{"compound": "perovskite KMgF3", "space_group": "Pm-3m", "method": "r2SCAN+rVV10", "mass density [g cm⁻³]": 3.21, "decomposition energy ΔEd (compound minus competing phases) [meV per atom]": -27, "crystal binding energy relative to isolated atoms [eV per atom]": 4.70, "experimental value": "density = 3.151 g/cm³ (perovskite, single crystal, 298 K, bulk density)"}
{"compound": "GeSe2 (germanium diselenide)", "space_group": "P42/nmc", "method": "r2SCAN+rVV10", "mass density [g cm⁻³]": 4.99, "decomposition energy ΔEd (compound minus competing phases) [meV per atom]": 31, "crystal binding energy relative to isolated atoms [eV per atom]": 3.43, "experimental value": "GeSe2 (amorphous): density = 4.16 g/cm³ (293 K); GeSe2 (phase not stated): cohesive energy = 3.14 eV per atom (heats of formation)"}
{"compound": "GeHfTi2", "space_group": "P42/n", "system": "non-spin-polarized", "method": "r2SCAN+rVV10", "mass density [g cm⁻³]": 8.08, "crystal binding energy relative to isolated atoms [eV per atom]": 5.63, "density of states at the Fermi energy [per eV per atom]": 0.994}
{"compound": "ThRhAl", "space_group": "P-62m", "method": "DFT-r2SCAN", "mass density [g cm⁻³]": 9.76, "decomposition energy ΔEd (compound minus competing phases) [meV per atom]": -63, "crystal binding energy relative to isolated atoms [eV per atom]": 5.94, "density of states at the Fermi energy [per eV per atom]": 0.55}
{"compound": "IO5Sm", "space_group": "C2/c", "method": "r2SCAN+rVV10", "mass density [g cm⁻³]": 5.96, "decomposition energy ΔEd (compound minus competing phases) [meV per atom]": 53}
{"compound": "CoCu8O24Sr15", "space_group": "C2", "method": "r2SCAN+U", "mass density [g cm⁻³]": 5.50, "decomposition energy ΔEd (compound minus competing phases) [meV per atom]": 38}
{"compound": "Hf7O32TiZn16", "space_group": "C2/m", "method": "r2SCANh", "mass density [g cm⁻³]": 6.77, "decomposition energy ΔEd (compound minus competing phases) [meV per atom]": 70}
{"compound": "Cd3TeSe2", "space_group": "Imm2", "method": "DFT-r2SCAN", "mass density [g cm⁻³]": 5.60, "crystal binding energy relative to isolated atoms [eV per atom]": 2.45}
{"compound": "Y2MnSbO7", "space_group": "C2/m", "method": "DFT-r2SCAN", "mass density [g cm⁻³]": 5.79, "crystal binding energy relative to isolated atoms [eV per atom]": 5.89}
{"compound": "B36CuNb18Ta9", "space_group": "Imm2", "system": "non-spin-polarized", "method": "DFT-r2SCAN", "mass density [g cm⁻³]": 9.26, "crystal binding energy relative to isolated atoms [eV per atom]": 7.17, "density of states at the Fermi energy [per eV per atom]": 0.291}
{"compound": "As2BaZn2", "space_group": "P-3m1", "method": "DFT-r2SCAN", "mass density [g cm⁻³]": 5.76, "decomposition energy ΔEd (compound minus competing phases) [meV per atom]": 39, "crystal binding energy relative to isolated atoms [eV per atom]": 2.94}
{"compound": "Al4Mn3", "space_group": "Immm", "method": "DFT-r2SCAN", "mass density [g cm⁻³]": 4.49, "decomposition energy ΔEd (compound minus competing phases) [meV per atom]": 120, "crystal binding energy relative to isolated atoms [eV per atom]": 3.62, "density of states at the Fermi energy [per eV per atom]": 0.53}
{"compound": "Ni5SbTe2", "space_group": "I4/mmm", "method": "r2SCAN+rVV10", "mass density [g cm⁻³]": 8.24, "decomposition energy ΔEd (compound minus competing phases) [meV per atom]": -14, "crystal binding energy relative to isolated atoms [eV per atom]": 4.24, "density of states at the Fermi energy [per eV per atom]": 0.63}
{"compound": "F48Hf7OsSn8", "space_group": "I4/mmm", "method": "r2SCAN0", "mass density [g cm⁻³]": 4.11, "decomposition energy ΔEd (compound minus competing phases) [meV per atom]": 137}
{"compound": "AlB2-type thorium disilicide", "method": "DFT-r2SCAN", "mass density [g cm⁻³]": 7.81, "decomposition energy ΔEd (compound minus competing phases) [meV per atom]": -30, "crystal binding energy relative to isolated atoms [eV per atom]": 5.72, "density of states at the Fermi energy [per eV per atom]": 0.43, "experimental value": "density = 7.828 g/cm³ (hexagonal, X-ray)"}
{"compound": "Ge5La2Ni3", "space_group": "Ibam", "method": "DFT-r2SCAN", "mass density [g cm⁻³]": 7.69, "decomposition energy ΔEd (compound minus competing phases) [meV per atom]": 10, "crystal binding energy relative to isolated atoms [eV per atom]": 4.81, "density of states at the Fermi energy [per eV per atom]": 0.35}
{"compound": "C20NTa8Zr12", "space_group": "R3m", "system": "non-spin-polarized", "method": "DFT-r2SCAN", "mass density [g cm⁻³]": 9.35, "crystal binding energy relative to isolated atoms [eV per atom]": 7.84, "density of states at the Fermi energy [per eV per atom]": 0.194}
{"compound": "V3W", "space_group": "Cmmm", "method": "DFT-r2SCAN", "mass density [g cm⁻³]": 10.02, "decomposition energy ΔEd (compound minus competing phases) [meV per atom]": 22, "crystal binding energy relative to isolated atoms [eV per atom]": 5.52, "density of states at the Fermi energy [per eV per atom]": 1.26}
{"compound": "Ca8CrGe7O24", "space_group": "P-1", "method": "r2SCANh", "mass density [g cm⁻³]": 5.11, "decomposition energy ΔEd (compound minus competing phases) [meV per atom]": 76}
{"compound": "GaNaO4Si", "space_group": "Pna21", "method": "DFT-r2SCAN", "mass density [g cm⁻³]": 3.30, "decomposition energy ΔEd (compound minus competing phases) [meV per atom]": 23, "crystal binding energy relative to isolated atoms [eV per atom]": 5.35}
{"compound": "Li3O6SbZn2", "space_group": "C2/m", "method": "DFT-r2SCAN", "mass density [g cm⁻³]": 5.32, "decomposition energy ΔEd (compound minus competing phases) [meV per atom]": 13, "crystal binding energy relative to isolated atoms [eV per atom]": 4.15}
{"compound": "AsTe4Y5", "space_group": "I4/mmm", "method": "r2SCAN+rVV10", "mass density [g cm⁻³]": 6.09, "decomposition energy ΔEd (compound minus competing phases) [meV per atom]": 35, "crystal binding energy relative to isolated atoms [eV per atom]": 5.11, "density of states at the Fermi energy [per eV per atom]": 0.40}
{"compound": "BiTa31", "space_group": "Fm-3m", "system": "non-spin-polarized", "method": "DFT-r2SCAN", "mass density [g cm⁻³]": 16.55, "crystal binding energy relative to isolated atoms [eV per atom]": 7.75, "density of states at the Fermi energy [per eV per atom]": 1.094}
{"compound": "Ta8Al16C21", "space_group": "R3m", "system": "no spin", "method": "DFT-r2SCAN", "mass density [g cm⁻³]": 7.17, "crystal binding energy relative to isolated atoms [eV per atom]": 6.47, "density of states at the Fermi energy [per eV per atom]": 0.093}